First-principles data

Compound; Space group; Functional; Atomization energy per atom [eV per atom]
Cd4As2I3; Pa-3, no. 205; DFT (r2SCAN); 2.00
Lu5Si3; P6_3/mcm, no. 193; DFT (r2SCAN); 5.20